formula & space group & system & functional & result \\
\hline
BaCu$_2$Pt$_3$ & P6/mmm & +1.2% [0001] uniaxial strain & DFT (PBEsol) & DOS near E$_F$ (about ±0.2 eV) 0.491 states/eV per atom; strain energy 0.976 meV per atom; longitudinal stress in uniaxial tension (+) or compression (−) 2.245 GPa \\
Cd$_2$Ge$_2$PSb$_3$ & C2 & - & HISS+SOC & computed band gap 0.5 eV \\